Computed values

According to HSEsol, the (112̄0) MgCu₂Se₂ surface in R3̄m, #166 (11.7 Å slab) has an E_vac − E_VBM of 5.56 eV.